Simulation summary

magnesia in Fm-3m, cubic, Va<sub>O</sub>-Va<sub>O</sub>, charge 0, atom: Mg with 4 O at 2.10 to 2.12 Å, 2.1 Å from the defect; r2SCAN ΔSCF (remark: such values missed their lab check, which had only other elements; the frozen core may make Mg's shifts 10 to 20% too large); Mg 2p binding energy shift with respect to the pristine bulk: -0.72 eV; initial-state contribution to the Mg 2p core-level shift relative to the perfect crystal: -0.05 eV; ΔE<sub>B</sub>(Mg 2p) due to final-state effects (vs. the pristine host): -0.67 eV